Calculated properties

A (110)-oriented surface of InN (indium nitride) in F-43m, cubic (8.8 Å thick film) was studied in PBEsol, where its ionization potential equals 5.3 eV. a (010)-oriented AlInPAs surface in Pm, monoclinic (6.1 Å thick film) was studied in PBE0@PBE, where its ionization potential equals 6.0 eV. Within HSE06@PBE, a (100)-oriented Cd3SeS2 surface in Imm2, orthorhombic (4.2 Å thick film) is found to have an ionization potential of 6.5 eV. When Bi2O2Se (I4/mmm) is measured, the ionisation energy is 5.1 eV (n-type, valence band level). Within PBE, a (101)-oriented Bi2O2Se surface in I4/mmm, tetragonal (11.1 Å thick film) is found to have an ionization potential of 4.3 eV.